Ca7MgPd8Te8O48 [P-3] by r²SCANh -> calculated Eg 3.23 eV
In3AlAs4 [P-43m, #215], (310)-oriented surface by r²SCAN+rVV10 (remark: perhaps lowered by a distortion) -> surface energy per unit area 0.95 J/m²